Calculated properties

Al (space group Fm-3m), adsorbed atomic O on the (111) surface, unreconstructed, with the B step (close-packed, with a triangular microfacet), on the vicinal (332) surface with terraces 13.1 Å wide, one O per 8.5 Å of step, with O at the step, in an hcp hollow, bonded to 2 Al of the terrace and 1 Al of the step's edge | PBEsol | vertical distance above the unrelaxed step edge 0.72 Å | lateral offset from the unrelaxed step edge toward the lower terrace -1.77 Å | nearest O–Al separation 1.84 Å
TiN (space group Fm-3m), Cu adatom on the (100) surface, (501) vicinal without reconstruction, 10.5 Å wide terraces separated by steps running along [010], step-bound Cu with bonds to 1 edge Ti and 1 Ti at the bottom of the step, Cu–Cu spacing 8.4 Å along the step | PBEsol | vertical distance above the unrelaxed step edge 0.47 Å | lateral offset from the unrelaxed step edge toward the lower terrace 2.30 Å | nearest Cu–Ti separation 2.54 Å
Cu (space group Fm-3m), solute element Ge at the (100)-oriented free surface, Ge embedded in the topmost layer at the base of the step, replacing one Cu, Ge–Ge spacing 7.6 Å along the step, steps running along [011] between 11.4 Å terraces on non-reconstructed vicinal (9 -1 1) | PBEsol | vertical distance above the unrelaxed step edge -1.51 Å | lateral offset from the unrelaxed step edge toward the lower terrace 1.44 Å | nearest Ge–Cu separation 2.43 Å
Rh (space group Fm-3m), N adatom on the (111) surface, unreconstructed (332) vicinal face with 12.3 Å terraces, one nitrogen atom per 8.0 Å of close-packed B ledge (triangular microfacet), in an fcc hollow at the ledge, attached to 2 Rh in the terrace and 1 at the ledge's foot | PBEsol | vertical distance above the unrelaxed step edge -0.97 Å | lateral offset from the unrelaxed step edge toward the lower terrace 2.39 Å | nearest N–Rh separation 1.91 Å